DFT results

anatase-type TiO₂ with a clean exposed (101) plane, ordered monolayer of the alcohol C4H10O (R-OH → RO* + H*, R = butyl, H* on a surface anion), 5.17 molecules per nm², 2 per cell / rev-vdW-DF2 (remark: this kind of calculation missed its lab check; such tilts were far too large; protons moved, so the layer isn't quite the equation's product) / average tilt of the tails away from the perpendicular to the surface: 28.5 °
bare monoclinic WO3(001), ordered monolayer of the phosphonic acid C11H25O4P (R-PO(OH)2 → RPO3H* + H*, R = 11-hydroxyundecyl, H* on a surface anion), 3.69 molecules per nm², 2 per cell / rev-vdW-DF2 (remark: this kind of calculation missed its lab check; such tilts were far too large; protons moved, so the layer isn't quite the equation's product) / average tilt of the tails away from the perpendicular to the surface: 50 °
bare TiN(100), ordered monolayer of the phosphonic acid C12H27O3P (R-PO(OH)2 → RPO3* + H2, R = dodecyl), 3.2 molecules per nm², 2 per cell / rev-vdW-DF2 (remark: this kind of calculation missed its lab check; such tilts were far too large) / average tilt of the tails away from the perpendicular to the surface: 54.5 °
α-quartz SiO₂(0001) slab with a geminal hydroxyl coverage of 9.7 OH/nm², ordered monolayer of the aminosilane C8H21NSi (O-H* + R-SiMe2(NMe2) → O-SiMe2R* + HNMe2, R = butyl), 2.44 molecules per nm², 2 per cell / rev-vdW-DF2 (remark: this kind of calculation missed its lab check; such tilts were far too large) / average tilt of the tails away from the perpendicular to the surface: 30 °
adsorbate-free Cu(100) surface, ordered monolayer of the alkyne C14H26 (R-C≡CH → RCC* + ½ H2, R = dodecyl), 5.26 molecules per nm², 2 per cell / rev-vdW-DF2 (remark: this kind of calculation missed its lab check; such tilts were far too large) / average tilt of the tails away from the perpendicular to the surface: 21 °
clean (111) facet of Cu₂O, ordered monolayer of the carboxylic acid C9H18O2 (R-COOH → RCOO* + H*, R = octyl, H* on a surface anion), 4.84 molecules per nm², 3 per cell / rev-vdW-DF2 (remark: this kind of calculation missed its lab check; such tilts were far too large; a non-stoichiometric surface may be more stable; not every molecule is bonded to the surface; protons moved, so the layer isn't quite the equation's product; includes a rearrangement of the surface) / average tilt of the tails away from the perpendicular to the surface: 37 °
H-passivated Si(111) surface with one H per top-layer Si, ordered monolayer of the alkene C10H20 (Si-H* + R-CH=CH2 → Si-CH2CH2R*, R = octyl), 5.21 molecules per nm², 2 per cell / rev-vdW-DF2 (remark: this kind of calculation missed its lab check; such tilts were far too large) / average tilt of the tails away from the perpendicular to the surface: 7.5 °
adsorbate-free Mo(110) surface, ordered monolayer of the thiol C12H26S (R-SH → RS* + ½ H2, R = dodecyl), 4.09 molecules per nm², 2 per cell / rev-vdW-DF2 (remark: this kind of calculation missed its lab check; such tilts were far too large) / average tilt of the tails away from the perpendicular to the surface: 44.5 °
clean α-Al₂O₃(0001) surface, ordered monolayer of the phosphonic acid C11H25O3P (R-PO(OH)2 → RPO3H* + H*, R = undecyl, H* on a surface anion), 3.41 molecules per nm², 2 per cell / rev-vdW-DF2 (remark: this kind of calculation missed its lab check; such tilts were far too large; protons moved, so the layer isn't quite the equation's product; includes a rearrangement of the surface) / average tilt of the tails away from the perpendicular to the surface: 53.5 °
bare (1̄11) surface of the monoclinic polymorph of HfO₂, ordered monolayer of the alcohol C8H18O (R-OH → RO* + H*, R = octyl, H* on a surface anion), 4.58 molecules per nm², 2 per cell / rev-vdW-DF2 (remark: this kind of calculation missed its lab check; such tilts were far too large; protons moved, so the layer isn't quite the equation's product) / average tilt of the tails away from the perpendicular to the surface: 39.5 °
adsorbate-free W(110) surface, ordered monolayer of the thiol C6H6S (R-SH → RS* + ½ H2, R = phenyl), 4.04 molecules per nm², 2 per cell / rev-vdW-DF2 (remark: this kind of calculation missed its lab check; such tilts were far too large) / average tilt of the tails away from the perpendicular to the surface: 18.5 °
adsorbate-free Ru(0001) surface, ordered monolayer of the phosphonic acid C11H26NO3P (R-PO(OH)2 → RPO3H* + ½ H2, R = 11-aminoundecyl), 4.54 molecules per nm², 2 per cell / rev-vdW-DF2 (remark: this kind of calculation missed its lab check; such tilts were far too large) / average tilt of the tails away from the perpendicular to the surface: 39.5 °
adsorbate-free Ir(111) surface, ordered monolayer of the carboxylic acid C19H38O2 (R-COOH → RCOO* + ½ H2, R = octadecyl), 4.49 molecules per nm², 2 per cell / rev-vdW-DF2 (remark: this kind of calculation missed its lab check; such tilts were far too large) / average tilt of the tails away from the perpendicular to the surface: 39 °
adsorbate-free Co(0001) surface, ordered monolayer of the amine C6H7N (R-NH2 → RNH2*, R = phenyl), 3.81 molecules per nm², 2 per cell / rev-vdW-DF2 (remark: this kind of calculation missed its lab check; such tilts were far too large) / average tilt of the tails away from the perpendicular to the surface: 41 °